{"compound": "Ba2VSe4", "space_group": "P21/m", "method": "r2SCAN+rVV10", "local magnetic moment on V [μ_B]": 0.96}
{"compound": "Pt1 Rh1 Zr6", "space_group": "R-3", "method": "r²SCAN", "⟨V_Bader⟩(Zr) [Å3]": 17.2, "⟨V_Bader⟩(Rh) [Å3]": 27.6, "⟨V_Bader⟩(Pt) [Å3]": 29.5}
{"compound": "Cr2 Rh9 V1", "space_group": "P4/mmm", "method": "r²SCAN", "highest spin moment in any atom-centred sphere [μ_B]": 2.86}
{"compound": "K1 O8 S2 Sc1", "space_group": "C2/m", "method": "HSE", "calculated bandgap [eV]": 6.49}